When Mo3In [Pm-3n] is calculated with PBEsol, the formation energy is 0.14 eV per atom.

We ran HSE06 on CaNi2Si2N [I4/mmm] and found that its computed band gap is 0.00 eV.